MACE-MPA-0 (machine-learned potential) gives Cd<sub>2</sub>HgS<sub>2</sub>Se (space group P3m1, #156) a formation energy of -0.48 eV per atom.
DFT (PBE) gives HfTaCSi (space group R3m, #160) a formation energy of -0.56 eV per atom.